Computed values

LC-ωPBE predicts that an O vacancy near the interface of SiO2 on Si0.75Ge0.25(001) strained to Si (5.7 Å into the amorphous SiO2 from interface 1, total charge 0, reaction: Si-Si + a free H atom → Si• + H-Si, or a bridge of H) (remark: one path at one site in one model; may include a change elsewhere in the stack; not checked against measurements) has a forward barrier of 0.05 eV, a reverse barrier of 2.26 eV and a reaction energy (final less initial state) of -2.21 eV.
binary-encounter-Bethe (BEB) theory on G0W0 levels//ωB97X-D3(BJ) predicts that gaseous RhMeF (name: fluoro(methyl)rhodium) (remark: not checked against measurements) has an electron-impact ionization rate coefficient (Maxwellian electrons, kT = 2 eV) of 3.7e-16 m³/s, an electron-impact ionization rate coefficient (Maxwellian electrons, kT = 3 eV) of 2.8e-15 m³/s, an electron-impact ionization rate coefficient (Maxwellian electrons, kT = 5 eV) of 1.7e-14 m³/s and an electron-impact ionization rate coefficient (Maxwellian electrons, kT = 10 eV) of 8e-14 m³/s.
PBEsol gives the band of the rock of CH3 bonded to Si (mixed with the antisymmetric Si-C stretch of CH3 bonded to Si; the 3rd highest in wavenumber of 3 such; one mode per cell) at the reacting site after the step O-H* + SiMe3(OMe) → O-SiMe2(OMe)* + CH4 on a-SiO$_{2}$ surface at a coverage of 4.1 OH/nm² (1.5 nm² cell) (remark: not checked against measurements; one small patch, and a learned potential made the glass; the product may have lower forms; rough, from few k-points) an infrared intensity (per cell, summed over both in-plane directions) of 14 km/mol.
harmonic transition-state theory on RPBE//rev-vdW-DF2 gives MoOCl$_{4}$(a) → MoCl$_{4}$(a) + O(a) on Si-terminated t-MoSi$_{2}$(112) predosed to a coverage of 5.6 I atoms/nm² (1.24 nm² cell) (remark: the barrier may be too high, as the path starts above the reactants' lowest state; the surface itself rearranges; the layer rearranges into a higher form than its reference, and a lower one may exist; the search may have missed a lower arrangement of the layer; any barrier to entering the layer is left out; may be too fast, as any rise to the separated fragments isn't counted) a log10 of the reaction probability per collision from the gas (300 °C, if the layer doesn't block it) of -32.5.
r²SCAN gives interstitial O paired with Co substituting for Cu in copper (Fm$\bar{3}$m, cubic) (108-site supercell, 3.14 Å apart, sharing 3 host neighbours, O beside 6 Cu) (remark: not checked against measurements; a lower filling of the d orbitals may be missing) a binding energy (positive if they attract) of -0.054 eV.
HSE06 predicts that Al_In with added F near the a-HfO$_{2}$/a-In$_{2}$O$_{3}$ interface (0.3 Å into the amorphous In2O3 from interface 1) (remark: one site in one model; the glass itself may hold the carrier; the passivant doesn't stay bonded at the defect; includes a wider rearrangement of the stack; involves a charge at which the stack's own anions bond to each other; its depth differs with its charge; this method missed its lab check) has a transition level above valence band of amorphous In2O3 (+1/0) of 0.62 eV.
DD-PBE0 on HSE06 geometries predicts that the Mn–Sn complex (Mn$_\text{Ga}$–Sn$_\text{Ga}$) in gallium nitride (charge +1, spin 2, about C1 symmetry, nucleus: Mn with 4 N at 1.94 to 2.06 Å, part of the defect and with the most spin) (remark: transition-metal guests' couplings missed their lab check; the orbital term is left out, and may be large) has an isotropic ⁵⁵Mn hyperfine coupling a of -90.6 MHz and an axial ⁵⁵Mn hyperfine coupling b (A∥ = a + 2b) of 23.5 MHz.
harmonic transition-state theory on RPBE//rev-vdW-DF2 gives the reaction Ru(C6H6)(chd)* + O* → Ru(C6H6)* + cyclo[CH(O)CH2CH2CHCHCH]* on Ru(10-11) (chd: 1,3-cyclohexadiene) (remark: an adsorbate's ring lies on the surface, and has nearly left its metal; the path may rise further; only an estimate, as no saddle converged) a log10 of the backward rate constant in s⁻¹ (300 °C, per site at unit coverages) of -7.9.
binary-encounter-Bethe (BEB) theory on Hartree-Fock orbitals with an ωB97M-V threshold gives gaseous InH(NH2) (name: amidohydridoindium) (remark: this method missed its lab check) a peak total electron-impact ionization cross section of 7.33 Å².
r²SCAN gives one impact of a neutral 25 eV Kr atom on (100) surface of silicon, initially bare with p(2×2) buckled dimers, after addition of 13.5 fluorine atoms per square nanometer (incident along the normal, on a line that passes 0.72 Å from F 1.0 Å above the top and 1.81 Å from Si 0.2 Å below the top, slab at 0 K) (remark: not checked against measurements; a longer run might end differently; one trajectory, not a mean) a lasting energy change (of the relaxed slab and whatever left it, at rest, over the untouched slab and the free projectile) of 1.71 eV.
r2SCAN+rVV10 on rev-vdW-DF2 geometries gives an ordered monolayer of the phosphonic acid C12H11O3P (R-PO(OH)2 → RPO3H* + ½ H2, R = biphenyl-4-yl) on clean Ni(111) single-crystal surface (4.81 molecules per nm², 2 per cell) (remark: not checked against measurements; uncertain by about 0.2 μB) a change in the ferromagnetic slab's spin moment on coating of 0.2 μB per molecule.
r2SCAN+rVV10 on rescaled rev-vdW-DF2 geometries gives substitutional Pd at the Ta site 1.3 Å below the Al-terminated Al$_{3}$Ta(110) surface (remark: the same calculation in rev-vdW-DF2 missed its lab check on pure metals) a substitution energy (Pd taken from solid Pd, Ta returned to solid Ta) of 0.31 eV and a segregation energy (from the like site 4.0 Å deep, negative if this site is favored) of 0.03 eV.